## OH-terminated m-HfO2(001) (7.6 bridging OH nm⁻²), surface Hf atom (bonded to 6 O, and to Cl of the adsorbate; 1.1 Å below the adsorbate-free surface's top heavy atom) beside reacted SiMe3Cl (split into C3H9Si (on O) and Cl (on Hf)), adsorbed at a surface density of 0.95 × 10¹⁴ per cm²
HSE06 ΔSCF on r²SCAN+rVV10 geometries results
remark: its lab check passed, but had no case like this; other products may be lower; less sure for a transition metal in a compound
Hf 4f7/2 binding energy shift relative to the substrate peak: -0.11 eV